Ga$_2$Al$_3$Sb$_5$ [Cm] was studied in DD-RSH-CAM, where its theoretical band gap E$_g$ equals 1.32 eV. Within DFT-LDA, NiCuAs2 [P-3m1] (remark: without LO-TO splitting) is found to have a highest optical phonon frequency at Γ of 282 cm⁻¹. Zn3Al [C2/m] (+2% biaxial strain in the (010) plane) was studied in SevenNet-0 (machine-learned potential), where its average volume per atom equals 15.6 Å^3/atom. Within r2SCAN meta-GGA, Rb2ScInI4Br2 [P-1] is found to have a formation energy from the elements of -1.64 eV atom⁻¹.